DFT-PBEsol predicts that the Cr1 Ru2 Si1(110) surface [Fm-3m, no. 225] (6.2 Å thick film) (remark: not the ground state) has an electron work function of 4.75 eV.

DFT (LDA) predicts that the Au(001) surface [I4/mmm, no. 139] (8.6 Å thick film) has an electron work function of 5.27 eV. As measured, Au (fcc, Fm-3m) has a work function of 5.47 eV (single crystal, (001) face).

DFT (LDA) predicts that the C1 N1 Nb1 Zr1(110) surface [P4/mmm, no. 123] (6.7 Å thick film) has an electron work function of 3.21 eV.

DFT-PBEsol gives the B2 MgY(110) surface [Pm-3m, no. 221] (16.1 Å thick film) an electron work function of 3.63 eV.

DFT-PBEsol gives the As4 Mo1 Nb1(100) surface [C2/m, no. 12] (8.4 Å thick film) an electron work function of 4.79 eV.

AM05 gives the L10 MnGa(110) surface (5.8 Å thick film) an electron work function of 4.35 eV.

DFT-PBE predicts that the Co1 Fe1(110) surface [Pm-3m, no. 221] (9.9 Å thick film) has an electron work function of 4.11 eV.

DFT-PBE predicts that a (11-20) film of AlAs (about 9 Å thick) has an electron work function of 5.07 eV.